r2SCAN+rVV10 run on clean W(110) surface, reaction Hf(OiPr)4 → C12H27HfO4* + H* (by C-H scission; Hf(OiPr)4 = tetraisopropoxohafnium) at a full inhibitor layer of (dimethylamino)trimethylsilane (bound by SiMe3(NMe2) → SiC5H14N* + ½ H2; 2.0 per nm²), 1.48 nm² cell (remark: an unconfirmed saddle; the inhibitors move aside, over an unknown barrier) finished: transition-state Bader charge of the reacting W atom = 0.25 e, transition-state Bader charge of the reacting C atom = -0.23 e, transition-state Bader charge of the reacting H atom = -0.14 e